Within r²SCAN, a sheet of Pt3CrSe8 (remark: not the ground state; doubtful: it includes the strain energy of another functional's geometry) is found to have an E_mix (reference: CrSe2 and PtSe2 sheets of the same type) of 34.59 meV per atom.